First-principles data

| compound | space group | case | functional | result |
|---|---|---|---|---|
| cubic BaCl2 | Fm-3m | - | DD-RSH-CAM with spin-orbit coupling | calculated minimum direct energy gap less the fundamental gap with the dielectric-dependent range-separated hybrid DD-RSH-CAM 0.09 eV |
| V7Tc7Ni3Al4B14 | Amm2 | - | PBEsol | B0 263 GPa |
| LaWO5 | P-1 | - | r2SCAN+rVV10 | ΔEf -2.79 eV per atom |
| Li3ScP2 | P-3m1 | - | r2SCAN | ΔEf -1.07 eV per atom |
| Ca2SnPF3 | P4/nmm | - | r2SCAN | average volume per atom 18.1 Å³/atom |
| PdIn2Se4 | P4/mcc | - | PET-MAD, harmonic, on a structure that the potential relaxed and DFT didn't | frequency of the softest zone-centre optic mode with a machine-learning interatomic potential (negative when imaginary) 35 cm-1; maximum phonon frequency at Γ from a machine-learned interatomic potential (no NAC) 235 cm-1; lowest cell-doubling zone-boundary phonon frequency (MLIP, imaginary modes shown as negative) 27 cm-1; largest imaginary phonon frequency from a machine-learning potential (given as negative, 0 if none) 0 cm-1; upper limit of the phonon spectrum predicted by an ML potential 235 cm-1; MLIP-predicted mean phonon wavenumber 134 cm-1 |
| As₃NbNi₂ | C2/m | - | r2SCAN+rVV10 | density ρ 7.76 g/cc; energy relative to the most stable decomposition products 124 meV/atom; E_coh 4.66 eV per atom; density of states at the Fermi energy 0.54 per eV per atom |
| Mn2Ni3Ga | C2/m | - | r2SCAN | ΔEf -0.34 eV per atom |
| CoN₄VY₂ | C2/m | - | HSE06 | calculated direct gap Eg^dir 0.90 eV; density ρ 6.09 g/cc |
| HfMg₂O₆Zr (0001) surface | R3 | - | r2SCAN | specific surface energy 1.07 J m-2 |
| Be₂C₃W₂ | R-3m | - | r2SCAN | B0 324 GPa |
| Ni₅P₃Sr (0 0 1) surface | Cmcm | no spin | r2SCAN | work function Φ 2.70 eV |
| O₅Sr₄Zn | Pmn2₁ | - | r2SCAN | total magnetic moment per atom 0.00 μ_B/atom |
| GaMo₃N₅ | P1 | - | r2SCAN | maximum on-site magnetic moment 0.26 μ_B; spontaneous magnetization 0.00 T; magnitude of the spin polarization at the Fermi level 12 % |
| MgNb₂RuSe₆ | P2/m | - | r2SCAN+rVV10 | density ρ 6.57 g/cc; energy relative to the most stable decomposition products 79 meV/atom; E_coh 4.75 eV per atom; density of states at the Fermi energy 0.17 per eV per atom |
| Fe₂GeN₄Zn | I-42m | - | r2SCAN | maximum on-site magnetic moment 3.38 μ_B; spontaneous magnetization 0.00 T; energy of the lowest non-ferromagnetic order relative to the ferromagnetic state -578 meV per magnetic atom |
| CuFeNbO6 | P-1 | - | r2SCAN+U | calculated direct gap Eg^dir 0.89 eV |
| Ba₂MoN₂ | P-1 | - | r2SCAN+rVV10 | density ρ 5.60 g/cc; energy relative to the most stable decomposition products 108 meV/atom; E_coh 4.81 eV per atom; density of states at the Fermi energy 0.07 per eV per atom |
| CoScVS4 | C2/m | - | r2SCAN+rVV10 | average volume per atom 18.8 Å³/atom |
| Zr2Au3 | Cmcm | no spin | r2SCAN | calculated Eg 0.00 eV |
| Nb2SiO7 | C2 | - | r2SCAN+rVV10 | ΔEf -2.96 eV per atom |
| Cu₂O₄Ta | I4₁/amd | - | r2SCAN | ΔEf -1.70 eV per atom |
| Ba2NiThO6 | Fm-3m | compare: mixture | PBEsol | GGA-PBEsol atomic volume 14.07 Å³/atom; E_form at the PBEsol level -2.550 eV per atom |
| Cu₅Fe₃ | I4/mmm | - | r2SCAN | total magnetic moment per atom 0.00 μ_B/atom |